{"formula": "cubic FeBaO3", "case": "B_O, site fraction 1/24", "xc": "WC", "remark": "doubtful: the result may owe much to the strain of another method's geometry", "net μ_spin per cell [Bohr magnetons]": 33.53, "maximum local spin moment [Bohr magnetons]": 3.765}
{"formula": "CuAuZr", "sg": "P-6m2", "case": "Pd_Au, doped with 6.25% palladium", "xc": "r²SCAN", "cell parameter a [Å]": 4.481, "lattice constant c [Å]": 2.905, "⟨dNN⟩ (dopant site, 11-fold coordination) [Å]": 2.831, "ΔV/V (per-atom volumes) [%]": -0.622}